orthorhombic SrCa5HfO8 (space group No. 71); MACE-MPA-0 (machine-learned potential); heat of formation -3.21 eV per atom
monoclinic V2Se3 (010) (space group No. 11), 9.8 Å thick; DFT (PBEsol); work function 4.92 eV
tetragonal Sc5Pd2Au (space group No. 140), neutral Pd_Sc (12-fold site), relative to the pure elements, supercell of 32 atoms; r²SCAN+SOC (remark: doubtful: it includes the strain energy of another functional's geometry); ΔE_f -0.26 eV
KCeSiS4 (space group P21/m), N substituting for S (site 2 of 3), 6.25% N; DFT (PBEsol); lattice parameter a 6.331 Å; length of lattice vector b 6.461 Å; c 8.587 Å; mean dopant–nearest-neighbour distance 1.682 Å; volume change per atom -2.459 %
Nb5MoPt2 (space group P-4m2); DFT (PBEsol); density of states N(E) averaged over approximately E_F ± 0.4 eV 1.089 states/eV per atom; alloy formation enthalpy from the Pm-3n parent compounds Mo3Pt and Nb3Pt -0.616 meV per atom
Sr3In4Ge2 (space group C2/m), (010) surface, 4.6 Å film; WC; work function 2.64 eV
SrCo2PAs (space group I4mm); DFT (PBEsol); lowest optical phonon frequency at Γ (imaginary shown as negative) 120.9 cm^-1
Au4In4Sn3Sb (space group P1), neutral Au vacancy (next to 5 In and 3 Sn), 36-atom cell; WC; density of states N(E) averaged over approximately E_F ± 0.4 eV 0.407 states/eV per atom
Sc3As2S (space group Immm), (001) surface, 11.3 Å film; AM05; work function 3.80 eV
monoclinic HfNb5C4 (space group No. 12); r²SCAN+SOC; atomic volume 13.4 A^3/atom
monoclinic Rb2Ba3Cu2Sb2S10 (space group No. 12), neutral H_i, relative to the pure elements, supercell of 38 atoms; r²SCAN+D3(BJ)-ATM (remark: doubtful: it includes the strain energy of another functional's geometry); ΔE_f 0.59 eV
La3Al2I2 (space group P-1); hybrid DFT (HSE06); density of states N(E) averaged over approximately E_F ± 0.4 eV 0.461 states/eV per atom